Simulation summary

Crystal, Space group, Case, Method, Remark, Result
MgZrZn2, Fm-3m, -, HSE06, -, average DOS within approximately ±0.2 eV of the Fermi level 0.282 states/eV per atom; Fermi-surface average of vF 6.266 10⁵ m/s
CrSb3S8, R-3m, "nanosheet, 1 monolayer", rVV10, -, average DOS within approximately ±0.2 eV of the Fermi level 0.406 states/eV per atom; spin polarization P close to the Fermi level -8.18 %; maximum local spin moment 2.005 Bohr magnetons
MgNiSn2(100) slab, Cmmm, 11.5-Å-thick slab, HSE06, -, average DOS within approximately ±0.2 eV of the Fermi level 0.363 states/eV per atom
CaZn2GaSi, I-4m2, -, HSEsol, -, average DOS within approximately ±0.2 eV of the Fermi level 0.177 states/eV per atom
ZrPdIn2, P4/mmm, -, HISS, -, average DOS within approximately ±0.2 eV of the Fermi level 0.317 states/eV per atom; Fermi-surface average of vF 7.737 10⁵ m/s
InNiSb, F-43m, -, SG4, -, average DOS within approximately ±0.2 eV of the Fermi level 0.374 states/eV per atom; Fermi-surface average of vF 7.402 10⁵ m/s
Mg6Ir2Ag(10-10) slab, P-3m1, 7.9-Å-thick slab, r2SCAN, doubtful, average DOS within approximately ±0.2 eV of the Fermi level 0.401 states/eV per atom
BaMg2Si2(100) slab, I4/mmm, 6.9-Å-thick slab, HSEsol, -, average DOS within approximately ±0.2 eV of the Fermi level 0.393 states/eV per atom
HfMoGe(001) slab, Pnma, 4.1-Å-thick slab, PBEsol, -, average DOS within approximately ±0.2 eV of the Fermi level 0.916 states/eV per atom
SrAg2GaS4(100) slab, I-42m, 6.7-Å-thick slab, HISS, -, average DOS within approximately ±0.2 eV of the Fermi level 0.374 states/eV per atom
Pt3Ni, -, "(100) surface slab, thickness ~8 Å, Co replacing the outermost Ni atoms", WC, -, average DOS within approximately ±0.2 eV of the Fermi level 1.571 states/eV per atom; spin polarization P close to the Fermi level -28.64 %; maximum local spin moment 2.051 Bohr magnetons
Be4B, P4/nmm, "(100) surface, 10.0 Å film", r2SCAN, -, average DOS within approximately ±0.2 eV of the Fermi level 0.111 states/eV per atom
Pt8Ni, I4/mmm, "(001) surface, 5.8 Å film", PBEsol, -, average DOS within approximately ±0.2 eV of the Fermi level 1.743 states/eV per atom; spin polarization P close to the Fermi level -7.68 %; maximum local spin moment 0.787 Bohr magnetons
NiAgCu2Al6(010) slab, Cm, 4.1-Å-thick slab, PBEsol, doubtful, average DOS within approximately ±0.2 eV of the Fermi level 0.430 states/eV per atom
NiTi, Pnma, -, HSEsol, -, average DOS within approximately ±0.2 eV of the Fermi level 0.311 states/eV per atom
Mg3IrAu2(110) slab, P4/mmm, 13.4-Å-thick slab, LDA, -, average DOS within approximately ±0.2 eV of the Fermi level 0.401 states/eV per atom
V8W(101) slab, I4/mmm, 5.7-Å-thick slab, HSEsol, -, average DOS within approximately ±0.2 eV of the Fermi level 0.790 states/eV per atom
CmPd3, -, "(111) film, about 7 Å thick, with Pb for the outermost Cm", r2SCAN, doubtful, average DOS within approximately ±0.2 eV of the Fermi level 0.412 states/eV per atom
Ba3LaO4(110) slab, Pmn2_1, 11.5-Å-thick slab, r2SCAN, -, average DOS within approximately ±0.2 eV of the Fermi level 0.372 states/eV per atom
Ag3Cu(100) slab, P4/nmm, 8.5-Å-thick slab, PBEsol, -, average DOS within approximately ±0.2 eV of the Fermi level 0.367 states/eV per atom
TaRu, -, "(010) surface slab, thickness ~10 Å, Cu replacing the outermost Ru atoms", PBEsol, -, average DOS within approximately ±0.2 eV of the Fermi level 0.852 states/eV per atom
Ta5WRu4, P4/mmm, "(101) surface, 9.4 Å film", r2SCAN, -, average DOS within approximately ±0.2 eV of the Fermi level 0.680 states/eV per atom
ScZr2Zn6, P6/mmm, -, vdW-DF2, -, average DOS within approximately ±0.2 eV of the Fermi level 0.766 states/eV per atom
Ta5Ru6Pt, Immm, "(001) surface, 12.7 Å film", HSE06, -, average DOS within approximately ±0.2 eV of the Fermi level 0.436 states/eV per atom
orthorhombic Np, -, -, LDA+SOC, -, average DOS within approximately ±0.2 eV of the Fermi level 2.223 states/eV per atom
HfTaB4, P6/mmm, -, HSE12s+SOC, -, average DOS within approximately ±0.2 eV of the Fermi level 0.188 states/eV per atom
perovskite YRuO3(001) slab, -, 7.7-Å-thick slab, r2SCAN, -, average DOS within approximately ±0.2 eV of the Fermi level 0.231 states/eV per atom; spin polarization P close to the Fermi level -96.62 %
CaAg2In, P6_3/mmc, -, r2SCAN, -, average DOS within approximately ±0.2 eV of the Fermi level 0.403 states/eV per atom
ZrNbNiP(010) slab, P2_1/m, 5.3-Å-thick slab, r2SCAN, -, average DOS within approximately ±0.2 eV of the Fermi level 0.908 states/eV per atom
CeRuSn(010) slab, C2/m, 4.8-Å-thick slab, r2SCAN, -, average DOS within approximately ±0.2 eV of the Fermi level 1.016 states/eV per atom
MoPd3, R-3m, "(11-20) surface, 4.1 Å film", r2SCAN, -, average DOS within approximately ±0.2 eV of the Fermi level 1.253 states/eV per atom
AgCuNiSn, R-3m, -, HISS, -, average DOS within approximately ±0.2 eV of the Fermi level 0.275 states/eV per atom